Within DFT (r2SCAN), an O atom (bonded to 3 In and 1 Zn; 2.21 Å from the defect) at an O vacancy (charge +2; the missing O was bonded to 3 In and 1 Ga; nearest metals Ga at 2.1 Å, In at 2.4 Å, In at 2.4 Å, In at 2.6 Å and In at 3.1 Å) in low-density amorphous InGaZnO4 (5.53 g/cm³) (remark: such values missed their lab check; a learned potential made the glass) is found to have a ¹⁷O quadrupolar coupling constant C_Q of -2.39 MHz and an asymmetry parameter of the nuclear quadrupole interaction of 0.17.